Computed values

Within r2SCAN+D3(BJ), a neutral vacancy on the calcium sublattice in Ca2Cu4Zn3Al [P-4m2] (supercell size: 30 atoms) is found to have a DOS near EF (about ±0.4 eV) of 0.410 states/eV per atom. Within r²SCAN, a hafnium-on-titanium substitution in Zr3TiWSi3 [P-6c2] (1 in every 4 substituted) is found to have a DOS near EF (about ±0.4 eV) of 0.554 states/eV per atom. A neutral vacancy on the zinc sublattice in AlB2-type ScZn2 (supercell size: 36 atoms) was studied in r²SCAN, where its DOS near EF (about ±0.4 eV) equals 0.650 states/eV per atom. Hf2Ta2Se7Te [Pm] was studied in rVV10, where its DOS near EF (about ±0.4 eV) equals 0.404 states/eV per atom.